According to PBEsol+D3(BJ), C13H10N4S5 in C2 has a calculated electronic band gap of 0.52 eV.

At the GGA-PBEsol level, BaCr$_{3}$O$_{4}$ in Cmmm, no. 65 (in the unit cell of BaMn$_{3}$O$_{4}$) shows a calculated electronic band gap of 0.00 eV.